{"formula": "sapphire (Al₂O₃)", "case": "Mo incorporated on the Al sublattice, global-minimum configuration found for each charge state", "xc": "HSE06", "remark": "the supercell may bias an open shell's anisotropy; not checked against measurements", "change in formation energy at a hydrostatic volume change of -1.5% (charge +1, Fermi level at the valence band top) [meV]": 196, "change in formation energy at a hydrostatic volume change of +1.5% (charge +1, Fermi level at the valence band top) [meV]": -188, "change in formation energy at -2% biaxial strain in the (001) plane (charge +1, Fermi level at the valence band top) [meV]": 461, "change in formation energy at +2% biaxial strain in the (001) plane (charge +1, Fermi level at the valence band top) [meV]": -232, "change in formation energy at -1% strain under uniaxial stress along [100] (charge +1, Fermi level at the valence band top) [meV]": 77, "change in formation energy at +1% strain under uniaxial stress along [100] (charge +1, Fermi level at the valence band top) [meV]": -52}